Computed values

When the reaction of adsorbed cyclo[C(CHCH)CHCHCHCH] with adsorbed O to adsorbed cyclo[C(CHC)CHCHCHCH] and OH on Ru(10-11) is calculated with harmonic transition-state theory on rev-vdW-DF2 (remark: this method missed its lab check on barriers), the log10 of the forward reaction rate per site in s⁻¹ at unit coverages and 200 °C is -0.2, the log10 of the forward reaction rate per site in s⁻¹ at unit coverages and 300 °C is 2.2, the log10 of the forward reaction rate per site in s⁻¹ at unit coverages and 400 °C is 3.8 and the 300 °C reverse rate constant per site at unit coverages, log10(k/s⁻¹) is 3.4.